First-principles data

Within HISS, a Si dangling bond (backed by two N and one O) with the Si replaced by B, near the Si2N2O/Si(001) interface (depth in a-Si2N2O = 3.5 Å, relative to interface 1) (remark: one site in one model; not checked against measurements) is found to have a passivation reaction energy (negative if exothermic) exchanging atoms with α-rhombohedral B and Si (Fermi level at mid-gap of Si) of -0.96 eV.